DFT results

| formula | symmetry | system | method | remark | result |
|---|---|---|---|---|---|
| Hf₀.₅Zr₀.₅O₂:Mg (Pca2₁, 6.25% cation-site substitution, 3.12% of O sites vacant for charge balance) | - | (111) film at 0% biaxial strain, one quasi-random Hf15Zr15Mg2O62 cell | r2SCAN+rVV10 | not checked against measurements | calculated energy gap (counting any defect levels) 4.25 eV |
| dissociative ionization of gaseous Ti(NH₂)₂ to Ti(NH₂)⁺ + NH₂ + 2e⁻ by electron impact | - | - | ωB97M-V//ωB97X-D3(BJ) | not checked against measurements | thermodynamic energy threshold E_thr at 0 K 10.19 eV |
| bare W(110) surface | - | Mo(C6H6)2 adsorbed on a full inhibitor layer of bis(dimethylamino)dimethylsilane (bound by SiMe2(NMe2)2 → SiC4H12N* + C2H6N*; 1.3 per nm²), 1.48 nm² cell | transition-state theory on optB88-vdW//r2SCAN+rVV10 | not checked against measurements; a structure isn't fully relaxed; with estimated vibrations | Arrhenius activation energy for molecular desorption (250 °C) 0.61 eV; log10 of the first-order rate constant for molecular desorption in s⁻¹ at 150 °C 9.2; log10 of the first-order rate constant for molecular desorption in s⁻¹ at 250 °C 10.6; log10 of the first-order rate constant for molecular desorption in s⁻¹ at 350 °C 11.5 |
| a Si vacancy near the interface of pseudomorphic Si0.5Ge0.5 on Si(001) | - | 3.4 Å into the Si from interface 1, at a site bonded to 4 Si | DFT-HSE06 | one site in one model; one charge is only metastable; this method missed its lab check | ET,vert(+2→+1) − EV(Si₀.₅Ge₀.₅) -0.29 eV; reorganisation energy released in charge state +1 after vertical charge transition from +2 0.12 eV; ΔQ = (Σ mi ΔR_i²)^½ between charge states +2 and +1 4.2 amu^½ Å |
| gas-phase dissociative ionization e⁻ + SiMeBr2 → SiMeBr + Br⁺ + 2 e⁻ | - | - | ωB97M-V//ωB97X-D3(BJ) | not checked against measurements | thermodynamic energy threshold E_thr at 0 K 14.19 eV |
| cubic perovskite SrTiO₃ | - | interstitial As atom | DD-RSH-CAM | a lower state may be missing; an unsure finite-size correction; this method missed its lab check | charge-state transition level (5+/3+) referenced to the VBM 2.30 eV; charge-state transition level (5+/3+) under the CBM 1.96 eV |
| nitrogen at the Σ5 [001](310) symmetrical tilt grain boundary in fcc rhodium | - | interstitial, 1.09 solute atoms per nm² | LAK + Landauer transport | the same calculation in r2SCAN missed its lab check on pure metals' clean boundaries; may not be converged | added area-specific resistance vs. the undoped boundary 0.012 fΩ m²; areal resistance 0.514 fΩ m²; mean reflection coefficient for electrons 55.0 %; Landauer–Büttiker conductance per unit area 1.071 ×10¹⁵ S/m² |
| PH₂ adsorbed on the Co/Si-terminated CoSi(100) surface | - | - | r2SCAN+rVV10//rev-vdW-DF2 | the same calculation in rev-vdW-DF2 missed its lab check; the slab's lower magnetic state isn't used | formation energy relative to PH₃(g) and H₂(g) -1.41 eV |
| ZrO₂:La (Pca2₁, 12.5% cation-site substitution, 3.12% of O sites vacant for charge balance) | - | (111) film at 0% biaxial strain, one quasi-random Zr28La4O62 cell, single domain, axis 1 the long one and 3 along the polarization as counted from fluorite | r2SCAN+rVV10 | not checked against measurements; the polar phase is strongly distorted | elastic stiffness C11 299 GPa; elastic stiffness C22 373 GPa; elastic stiffness C33 361 GPa; elastic stiffness C23 134 GPa; elastic stiffness C13 100 GPa; elastic stiffness C12 122 GPa |
| Pt in place of one Al atom in the top plane of the Al/Ru-terminated RuAl(110) surface | - | - | BEEF-vdW on rescaled rev-vdW-DF2 geometries | the same calculation in rev-vdW-DF2 missed its lab check on pure metals | Pt-for-Al substitution energy vs. solid platinum and aluminum 1.38 eV; impurity segregation energy, E(this site) − E(same site type 4.2 Å deep) -0.43 eV |
| chlorine substituting for oxygen in amorphous indium gallium oxide with In:Ga = 3:1 | - | at an O site originally bonded to Ga at 1.93 Å, In at 2.14 Å, In at 2.16 Å, In at 2.27 Å, Fermi level at the conduction band minimum, against ½Cl2 and ½O2 | DFT-r2SCAN | a learned potential made the glass; not checked against measurements; one site in one model | formation energy in charge state +1 2.09 eV |
| Mo(110), with half a layer of O in threefold hollows (2×1) | - | surface Mo atom (bonded to 2 O, H and 10 Mo; 1.1 Å below the adsorbate-free surface's top heavy atom) beside reacted HBr (split into Br (on Mo) and H (on Mo)), coverage 0.89 per nm² | r2SCAN on r2SCAN+rVV10 geometries | other products may be lower | ground-state partial charge on Mo from Bader analysis 0.74 e; Bader charge of Mo with the core hole (hole charge included) 0.27 e |
| hydroxylated (101) surface of α-cristobalite SiO₂, 4.9 OH nm⁻², all single silanols | - | reaction O-H* + Hf(OMe)4 → O-Hf(OMe)3* + MeOH (first ligand exchange), 1.63 nm² cell | ωB97M-V//r2SCAN+rVV10 | r2SCAN+rVV10 missed its lab check on barriers | energy barrier measured from the adsorbed state 0.02 eV; ΔETS with reactants at infinite separation as reference -1.35 eV; reverse reaction barrier relative to the adsorbed product state 0.69 eV; overall energy barrier including desorption (largest rise from any state to a later one) 0.87 eV |
| gas-phase reaction PCl2(OtBu) → PCl2 + OtBu | - | - | r2SCAN-D4//PBE0-D3(BJ) | not checked against measurements | BDE_298 332.6 kJ mol⁻¹ |
| SiO adsorbed on Si-terminated t-WSi₂(112) | - | - | detailed balance with unit sticking on RPBE//rev-vdW-DF2 | the same calculation in rev-vdW-DF2 missed its lab check on binding energies | base-10 logarithm of the desorption rate constant in s⁻¹ at 200 °C -3.9; base-10 logarithm of the desorption rate constant in s⁻¹ at 300 °C -0.4; base-10 logarithm of the desorption rate constant in s⁻¹ at 400 °C 2.0 |
| zinc blende GaP | - | Tc substituting for Ga, net spin 0 μB at charge 0 and 1 μB at charge -1 | HISS | such values missed their lab check | vertical optical emission energy, conduction band to defect, charge 0 before capture 0.46 eV; vertical electron photoionization energy of the defect in charge state -1 0.85 eV; vertical photoluminescence energy for hole capture at charge -1 1.69 eV; vertical photoionisation energy for hole release from charge state 0 2.08 eV |
| Y-doped wurtzite Ga₀.₇₅Sc₀.₂₅N with Y on 4.17% of cation sites | - | stress-free, one quasi-random Ga34Sc12Y2N48 cell | DFT-r2SCAN | not checked against measurements | piezoelectrically stiffened longitudinal sound velocity along the c axis 7.13 km/s |
| monoclinic HfO₂ | - | Rh substituting for Hf, net spin 3 μB at charge +2 and 2 μB at charge +1 | DFT-r2SCAN | the same atoms are lower as another defect; the spin is unsure; one charge would lose its carrier to a band; from an extrapolated curve; such values missed their lab check | Franck–Condon relaxation energy in charge state +2 after a vertical transition from charge state +1 0.45 eV; Huang–Rhys factor S for relaxation in charge state +2 from the geometry of charge state +1 10 |
| elementary step CHNH* → CH* + NH* on IrAl(110) with mixed Al/Ir termination | - | - | harmonic transition-state theory on rev-vdW-DF2 | this method missed its lab check on barriers | decadic logarithm of the forward rate coefficient in s⁻¹ at 200 °C 0.1; decadic logarithm of the forward rate coefficient in s⁻¹ at 300 °C 2.3; decadic logarithm of the forward rate coefficient in s⁻¹ at 400 °C 4.0; base-10 logarithm of the per-site reverse rate constant in s⁻¹ at 300 °C and unit coverages 3.6 |
| gas-phase reaction ZrCl3(NMe2) → ZrHCl3 + MeN=CH2 | - | - | ωB97M(2)//PBE0-D3(BJ) | not checked against measurements | reaction enthalpy at 298 K 238.1 kJ mol⁻¹ |
| initially bare Cu(110), after adsorbing 2.8 F per nm² | - | removal of one surface atom as CuF(g), 0.72 nm² cell | RPBE//r2SCAN+rVV10 | not checked against measurements; an upper bound | removal energy at the easiest site found, with any ligands taken from the surface 2.98 eV |
| zinc blende Si₀.₅Ge₀.₅ | - | interstitial O atom next to an interstitial H atom, an ordered alloy, charge 0, spin 1/2, about Cs symmetry, nucleus: Ge with 3 Si at 2.38 to 2.39 Å and 1 O at 2.60 Å, with the most spin | DFT-HSE06 | this charge is never the stable one | spin-up minus spin-down electron count in the atom's Voronoi cell 0.456 electrons; spin-up minus spin-down s occupation in the atom's PAW sphere 0.038 electrons; local p-channel spin population (PAW-sphere projection) 0.222 electrons |
| amorphous In-Ga-Zn oxide (In:Ga:Zn = 3:2:1) | - | O atom (bonded to 2 In and 2 Ga; 3.98 Å from the defect) at an O vacancy holding one H (charge -1; as H on metal; the missing O was bonded to 3 In and 1 Ga; nearest metals Ga at 1.6 Å, In at 1.7 Å, In at 2.3 Å, In at 2.5 Å and Ga at 3.7 Å) | DFT-r2SCAN | not checked against measurements; a learned potential made the glass; it may ionize in a larger cell; metals trap two of the electrons, and in HSE06 such forms are almost never as stable as charge +1; without the cell's charged background, about 0.2 eV higher per unit of positive charge; with the core hole its sign may differ | initial-state contribution to the O 1s binding energy shift from the average over O atoms in the defect-free film 0.31 eV; initial-state O 1s core-level binding energy shift relative to the same atom in the defect-free structure -0.12 eV |
| bare Pt(111) surface | - | reaction Mo(NMe2)4 → Mo(NMe2)3* + NMe2* (Mo(NMe2)4 = tetrakis(dimethylamido)molybdenum), 1.07 nm² cell, gas at 10 Pa | transition-state theory on r2SCAN+rVV10 | this method missed its lab check on sticking probabilities; a higher saddle may lie on the way; crowded by its periodic images; its electronic state is in doubt; other bonds change too | log10 of the attempt frequency for reaction from the adsorbed state in s⁻¹ at 250 °C 13.0; log k (base 10, k in s⁻¹) for the surface reaction from the adsorbed state at 250 °C 7.2 |
| amorphous indium gallium oxide with an atomic In:Ga ratio of 1:1 | - | O atom (neighbours Ga at 1.86 Å (which has 4 O), In at 2.11 Å (5 O), In at 2.17 Å (5 O)), defect-free, quenched sample 2, 1 eV broadening, energy scale calibrated to ZnO's measured peak | LAK with a full core hole on r2SCAN geometries | not checked against measurements; a learned potential made the glass | O K-edge XAS peak cross-section (1st of 3 peaks) 1.04 Mb; cross section at the 2nd of 3 maxima in the O K-edge NEXAFS 0.87 Mb; oxygen K-edge X-ray absorption cross section at peak 3 of 3 0.37 Mb |
| gaseous Se(NEtMe) | - | name: (ethylmethylamido)selenium | ωB97M-V//ωB97X-D3(BJ) | not checked against measurements | adiabatic electron affinity EA_ad 1.45 eV |
| interstitial Ga atom in OSG (SiCOH) with two methyl groups per three Si atoms | - | charge +1, mean over cells | HSE06 on r2SCAN geometries | not checked against measurements; the glass is a bond-switching model | Em for migration 10 Å away from the lowest-energy site 0.71 eV |
| aqueous Si–Ge scission in a Si(GeH₃)(OH)₂-GeH₃ cluster used to model SiGe (H2O as the attacking species, F⁻ as the assisting anion) | - | 3 further explicit waters, etchant at 1 mol/L, direct path with no adduct | B3LYP-D4/C-PCM | this method missed its lab check; ωB97M-V's barriers for Ge and SiGe are far above those from measured etch rates | increase in Gibbs energy at 25 °C across the pair of points setting the barrier in ωB97M-V 76.7 kJ mol⁻¹ |
| (In, Ta) co-doped monoclinic HfO₂ (P21/c) with 12.5% In and 12.5% Ta on the cation sites | - | stress-free, one quasi-random Hf24In4Ta4O64 cell | r2SCAN+rVV10 | - | ECN(O) 3.4; mean bond distance of O to its bonded neighbours 2.118 Å |
| YAg2In | Fm-3m | r2SCAN structure | DFT-PBEsol | - | ρ₀ × λ, isotropic constant electron mean free path 15.7 ×10⁻¹⁶ Ω m² |
| ZrO₂, tetragonal, S.G. P42/nmc, cation sites 6.25% Si and 6.25% Ce | - | stress-free, one quasi-random Zr28Si2Ce2O64 cell | DFT-PBEsol | not checked against measurements; the cell is held, and may deform if free | average high-frequency dielectric constant ε∞ 5.65 |
| pristine Ru(0001) | - | C atom (bonded to 2 H, C and I) of intact adsorbed EtI, coverage 0.99 per nm² | PBEsol ΔSCF on r2SCAN+rVV10 geometries | not checked against measurements; at best metastable, as a reacted form is lower | core-level C 1s binding-energy shift (relative to C bonded to 2 H, C and I in gaseous EtI, after adding the adsorbate-free surface's work function) -2.52 eV |